Simulation summary

## Nb4AlC2 [Cmcm], dilute O solute
DFT-r2SCAN results
heat of solution of O on C's site: -3.17 eV
heat of solution of O on C's site at saturation: 1.92 eV
change of volume by one atom of O on C's site: -0.9 Å³

## TiTaC2 [P4/mmm], dilute O solute
DFT-r2SCAN results
heat of solution of O on C's site: -4.34 eV
heat of solution of O on C's site at saturation: 0.13 eV
change of volume by one atom of O on C's site: 0.4 Å³

## Ti5Si2C3 [R-3m], dilute O solute
DFT-r2SCAN results
heat of solution of O on C's site: -4.47 eV
heat of solution of O on C's site at saturation: 0.63 eV
change of volume by one atom of O on C's site: -2.6 Å³

## V4AlC3 MAX phase [P63/mmc], isolated O impurity
DFT-r2SCAN results
heat of solution of O on C's site: -3.12 eV
heat of solution of O on C's site at saturation: 2.27 eV
change of volume by one atom of O on C's site: 1.8 Å³